Calculated properties

* chalcopyrite MgGeP2, Ni on the Ge site (NiGe), 1 in 8: BEEF-vdW substitution energy 1.69 eV
* Ca2Mg3Zn in P63/mmc, (10-10) facet, 10.6 Å film: r2SCAN vacuum work function 3.18 eV
* Ba3Er2O5Cl2 in I4/mmm, neutral O vacancy (6-fold site), 24-atom cell: PBEsol average outward relaxation of the first-neighbor shell around the defect -0.050 Å, maximum atomic displacement in the host lattice 0.056 Å
* NbRh2Pd in P4/mmm: r2SCAN density of states N(E) averaged over approximately EF ± 0.4 eV 0.631 states/eV per atom
* half-Heusler VRuSb, (110) facet, 6.3 Å film: r2SCAN mean nearest-neighbor separation 2.484 Å, distance between the top and bottom atomic planes of the slab 4.715 Å, shortest interatomic distance d_min 2.339 Å
* ScPd4Au3 in I4/mmm: PBEsol compression modulus 176 GPa
* InGa3Se3S in Pm, sheet, 2 layers: HSE06+D3 mean nearest-neighbor separation 2.431 Å, height difference Δz between the highest and lowest atoms 13.28 Å, mean interlayer distance 8.247 Å
* 3C-Ag, (311) facet, 7.3 Å film: r2SCAN γ_surf 1.05 J m⁻²; vs measured: Ag (Fm-3m): mean surface energy 1.14 J/m² (crystal-vapour)